1. C7H7N3O2S (P-1): DFT-HSE06 theoretical E_gap 2.60 eV
2. Cs5Sb2Br12 (C2/m): DFT-HSE06 theoretical E_gap 0.00 eV
3. thallium copper sulfide (TlCu3S2) (C2/m): DFT-HSE06 theoretical E_gap 1.14 eV
4. cesium protactinium oxide (Cs2Pa3O8) (C2/m): DFT-HSE06 theoretical E_gap 0.58 eV
5. potassium phosphide (KP7) (Pbcm): r2SCAN+rVV10 theoretical E_gap 1.35 eV
6. BaSm2Se4 (Pnma): DFT-HSE06 (remark: 4f levels left out) theoretical E_gap 2.07 eV
7. zinc gallium aluminum selenide (ZnGaAlSe4) (I-4): DFT-HSE06 theoretical E_gap 2.52 eV
8. BaMnAgP (P4/nmm): DFT-r2SCAN theoretical E_gap 0.00 eV
9. lithium cobalt rhodium fluoride (LiCoRhF6) (P42nm): DFT-HSE06 theoretical E_gap 3.96 eV
10. cobalt ultraphosphate (P-1): r2SCAN+U theoretical E_gap 3.88 eV
11. rubidium strontium plutonium oxide (RbSr2PuO5) (Immm): DFT-HSE06 theoretical E_gap 2.86 eV
12. intermetallic Ga2Al5 (C2/c): DFT-r2SCAN theoretical E_gap 0.00 eV
13. Cs2ReO2Cl4 (I4/mmm): DFT-HSE06 theoretical E_gap 2.46 eV
14. NiRhCuGe (F-43m): DFT-HSE06 theoretical E_gap 0.00 eV
15. cesium magnesium neptunium fluoride (CsMgNpF6) (Imma): r2SCAN+U theoretical E_gap 2.87 eV
16. ZnSnF6 (P-31c): DFT-HSE06 theoretical E_gap 6.35 eV
17. Cs3AsO3S (P21/m): DFT-HSE06 theoretical E_gap 4.88 eV
18. W2Fe5SiB2 (P4/mbm): DFT-r2SCAN theoretical E_gap 0.00 eV
19. europium osmium oxide (EuOsO4) (P-1): DFT-HSE06 theoretical E_gap 1.41 eV
20. palladium silver sulfide (Pd2AgS) (P21/c): DFT-r2SCAN theoretical E_gap 0.00 eV
21. potassium radium bismuth oxide (KRa2BiO5) (Immm): DFT-HSE06 theoretical E_gap 2.67 eV
22. manganese platinum oxide (Mn2PtO6) (P321): DFT-HSE06 theoretical E_gap 1.70 eV
23. C7H10N6O8S (P-1): r2SCAN+rVV10 theoretical E_gap 1.75 eV
24. strontium lanthanum nitride (SrLa4N5) (Immm): DFT-HSE06 theoretical E_gap 0.00 eV
25. TlMnPdCl6 (P1): DFT-HSE06 theoretical E_gap 1.60 eV
26. sodium thallium beryllium fluoride (NaTl3Be2F8) (P-3m1): DFT-HSE06 theoretical E_gap 5.26 eV
27. niobium tin telluride (Nb12Sn3Te) (Pmmm): DFT-r2SCAN theoretical E_gap 0.00 eV
28. Ba6As2PS (P21/c): DFT-HSE06 theoretical E_gap 0.00 eV
29. InGeF7 (P21): DFT-HSE06 theoretical E_gap 5.75 eV
30. C4H6FO6Tb (C2/m): DFT-HSE06 (remark: 4f levels left out) theoretical E_gap 6.60 eV
31. Rb2GeBr5Cl (I4mm): DFT-HSE06 theoretical E_gap 1.73 eV
32. aluminum chromium tin oxide (AlCrSnO6) (P42nm): DFT-HSE06 theoretical E_gap 0.92 eV